DFT results

CdHgSeTe in R3m, (11-20) surface, 4.5 Å film / HSEsol / calculated minimum direct band gap 2.199 eV
Y<sub>2</sub>ScRh<sub>3</sub>(1 0 0) surface in Cmmm, 9.4 Å film / r2SCAN+SOC / WF 3.72 eV